According to r2SCAN+rVV10, the etch step *Al + *OH + HF(g) → *Al-F + H2O(g) (HF turning OH into H2O) on amorphous Al₂O₃ (7.2 OH/nm²) (A = 1.11 nm² per surface cell) (remark: one patch of a glass that a learned potential made; other bonds change too; the surface is metastable, as it has a lower form) has an Al-F separation at the saddle point (bond formed in the reaction) of 2.24 Å, an O-H separation at the saddle point (bond formed in the reaction) of 1.21 Å, an interatomic F-H distance in the activated complex (bond cleaved by the reaction) of 1.12 Å, an interatomic O-Al distance in the activated complex (bond cleaved by the reaction) of 1.81 Å and a lower bound on the imaginary frequency of the first-order saddle point of 146 cm^-1.